Calculated properties

## one HF molecule on free-standing graphene with a four-atom hole (one C and its three neighbours)
r2SCAN+rVV10 results
remark: r2SCAN+rVV10 missed its lab check on the few such cases measured; assumes that the spin changes freely
barrier to pass through the sheet from its physisorption well: 2.04 eV